First-principles data

| formula | space group | case | theory | remark | result | lab value |
|---|---|---|---|---|---|---|
| trigonal Ge$_{2}$Al$_{2}$Te$_{5}$ | P$\bar{3}$m1, trigonal | - | r2SCAN+rVV10 | doubtful | electronic density of states near the Fermi level (within about 0.2 eV) 0.107 states/eV per atom | - |
| Se | R-3 | - | PBE+D3(BJ) | - | structural energy difference relative to the P3221 form 42.79 meV/atom | - |
| tetragonal PbGe$_{4}$Se$_{2}$Te$_{3}$ | I4mm, tetragonal | - | PET-OMat-S (machine-learned potential) | - | lowest zone-centre optic mode frequency (negative when imaginary) -102.1 cm^-1 | - |
| orthorhombic intermetallic AuAg$_{9}$In$_{2}$ | Cmmm, orthorhombic | - | PET-MAD-S 1.6 (machine-learned potential) | - | lowest zone-centre optic mode frequency (negative when imaginary) 42.69 cm^-1 | - |
| Si2CGe | Pmn21 | +3.6% shear strain between [001] and [010] | rSCAN | - | theoretical energy gap 0.00 eV | - |
| PbFCl-type SrFCl | - | - | PBEsol | - | theoretical energy gap 5.73 eV | - |
| tetragonal TlSe | - | - | PBE | - | heat of formation -0.27 eV atom⁻¹ | formation enthalpy = -61 kJ/mol (α, 298.15 K, electrochemical cell) |
| hexagonal molybdenum rhenium sulfide (MoReS$_{4}$) | P$\bar{6}$m2, hexagonal | - | r2SCAN+rVV10 | doubtful: it includes the strain energy of another functional's geometry | heat of formation -0.71 eV atom⁻¹ | - |
| hexagonal rubidium sodium selenide (Rb$_{5}$NaSe$_{3}$) | P$\bar{6}$2m, hexagonal | - | r2SCAN | - | theoretical energy gap 1.55 eV | - |
| orthorhombic PbSi$_{3}$CGe$_{3}$ | Pmm2, orthorhombic | - | PBE | - | electronic density of states near the Fermi level (within about 0.2 eV) 0.204 states/eV per atom | - |
| tetragonal cadmium manganese telluride (CdMnTe$_{2}$) | P4/mmm, tetragonal | with the lattice vectors of CdZnTe$_{2}$ | PBEsol | - | mean nearest-neighbor separation 2.917 Å; ⟨d$_{NN}$⟩ (Mn site, 6-fold coordination) 2.917 Å | - |
| rhombohedral Zn$_{2}$SnGeO$_{6}$ | R3, rhombohedral | +1.2% equibiaxial strain in (0001) | PET-OMat-S (machine-learned potential) | - | cell volume per atom 11.3 Å³/atom | - |